First-principles data

Within DFT (LDA), MoW$_2$Sn$_6$ [C222] is found to have a polycrystalline transverse sound velocity of 2.642 km/s and an elastic Debye temperature θ$_D$ of 329.7 K.

Within PBEsol+D3(BJ), an atomically thin sheet of 4H-SnS$_2$ (thickness of 4 layers) (remark: doubtful) is found to have an ionization potential of 6.59 eV. When SnS2 (P-3m1) is measured, the ionisation energy is 6.44 eV (single crystal, 300 K, slight surface contamination, possible band bending, XPS).

Within PET-MAD-S 1.6 (machine-learned potential), the TaNbN(100) surface [P4/nmm] (t$_{film}$ = 4.7 Å) is found to have a specific surface energy of 2.91 J m⁻².

the cubic BAs(110) surface [F-43m] (t$_{film}$ = 10.2 Å) was studied in PBE+D3(BJ), where its electron affinity (EA) equals 4.64 eV.

Within DFT (PBE), the ZnSn$_2$O$_5$(001) surface [Cmcm] (t$_{film}$ = 10.4 Å) is found to have an ionization potential of 6.58 eV.

$\mathrm{Nb_{W}}$ in WMoSeTe$_3$ [P3m1] (substituted fraction x = 1/4) was studied in PET-OMat-S (machine-learned potential) (remark: doubtful: it includes the strain energy of another functional's geometry), where its substitution energy E$_{sub}$ equals -1.07 eV.

Within DFT (PBE), $\mathrm{N_{i}}^{0}$ in rutile (TiO$_2$) (24-atom supercell) is found to have a total spin moment per cell of 1 μB and a largest on-site spin moment of 0.409 μB.

A neutral Al vacancy (site 3 of 3) in D023 ZrAl3 [I4/mmm] (40-atom cell) was studied in DFT (r2SCAN), where its average DOS within approximately ±0.4 eV of the Fermi level equals 0.281 states/eV per atom.